Computed values

| Compound | Case | Method | Remark | Relative energy with respect to the average oxygen site, charge +1 [eV] |
|---|---|---|---|---|
| interstitial H in amorphous InGaZnO4 | mean over O sites bonded to 1 In + 1 Ga + 1 Zn | DFT-r2SCAN | a learned potential made the glass; not checked against measurements | -0.21 |